Simulation summary

PBE run on tantalum niobium nitride Ta2NbN3 [Pmc21], neutral niobium-site vacancy (V_Nb), 24-atom simulation cell finished: mean outward shift of the defect site's first shell of neighbours = 0.104 Å, largest shift of a host atom = 0.163 Å
r2SCAN run on Ta-Nb-Mo-Al compound TaNbMo2Al12 [Pmmm], neutral aluminum antisite on the molybdenum site (Al_Mo), 32-atom simulation cell finished: mean outward shift of the defect site's first shell of neighbours = 0.005 Å, largest shift of a host atom = 0.093 Å
PBE run on LuLaPt2Bi2 [R3m], neutral Pt vacancy (next to 4 Bi, 1 La and 3 Lu), 24-atom cell finished: mean outward shift of the defect site's first shell of neighbours = -0.047 Å, largest shift of a host atom = 0.130 Å
PBE run on SnSiO4 [I41/amd], neutral silicon-site vacancy (V_Si), 36-atom simulation cell finished: mean outward shift of the defect site's first shell of neighbours = 0.034 Å, largest shift of a host atom = 0.093 Å
PBE run on ruthenium palladium silicide RuPdSi4 [R-3m], neutral silicon antisite on the ruthenium site (Si_Ru), 24-atom simulation cell finished: mean outward shift of the defect site's first shell of neighbours = 0.071 Å, largest shift of a host atom = 0.075 Å
PBEsol run on cubic strontium titanium trioxide, neutral titanium-site vacancy (V_Ti), 40-atom simulation cell finished: mean outward shift of the defect site's first shell of neighbours = 0.079 Å, largest shift of a host atom = 0.125 Å
r2SCAN run on Mg2CdZnO4 [Pmm2], neutral O vacancy (site 1 of 4), 32-atom cell finished: mean outward shift of the defect site's first shell of neighbours = -0.017 Å, largest shift of a host atom = 0.313 Å
PBEsol run on lithium tantalum niobium oxide Li2TaNbO6 [R3], neutral niobium-site vacancy (V_Nb), 40-atom simulation cell finished: mean outward shift of the defect site's first shell of neighbours = 0.278 Å, largest shift of a host atom = 0.667 Å
PBEsol run on Zr2V2GeSi [P4mm], neutral Ge vacancy, 24-atom cell finished: mean outward shift of the defect site's first shell of neighbours = -0.029 Å, largest shift of a host atom = 0.038 Å
PBEsol run on tantalum(IV) carbide [P63mc], neutral carbon-site vacancy (V_C) (site 2 of 2), 32-atom simulation cell finished: mean outward shift of the defect site's first shell of neighbours = -0.212 Å, largest shift of a host atom = 0.236 Å
r2SCAN run on SiGe [I-4m2], neutral Ge vacancy (next to 4 Ge), 30-atom cell finished: mean outward shift of the defect site's first shell of neighbours = -0.331 Å, largest shift of a host atom = 0.406 Å
PBE+D3(BJ) run on Pt3TaSSe7 [P3m1], neutral platinum-site vacancy (V_Pt) (site 2 of 3), 36-atom simulation cell finished: mean outward shift of the defect site's first shell of neighbours = 0.004 Å, largest shift of a host atom = 0.093 Å
PBEsol run on strontium zirconium titanium oxide Sr2ZrTiO6 [I4/m], neutral strontium-site vacancy (V_Sr), 40-atom simulation cell finished: mean outward shift of the defect site's first shell of neighbours = 0.119 Å, largest shift of a host atom = 0.241 Å
PBEsol run on mullite-type Al4Bi2O9, neutral bismuth-site vacancy (V_Bi), 30-atom simulation cell finished: mean outward shift of the defect site's first shell of neighbours = 0.222 Å, largest shift of a host atom = 0.535 Å
r2SCAN run on Cu-Ga-Al compound CuGaAl [F-43m], neutral copper-site vacancy (V_Cu), 24-atom simulation cell finished: mean outward shift of the defect site's first shell of neighbours = -0.067 Å, largest shift of a host atom = 0.089 Å
PBEsol run on scandium lead tantalum oxide ScPb2TaO6 [Amm2], neutral oxygen-site vacancy (V_O) (next to 1 Pb, 1 Sc and 1 Ta), 30-atom simulation cell finished: mean outward shift of the defect site's first shell of neighbours = -0.031 Å, largest shift of a host atom = 0.238 Å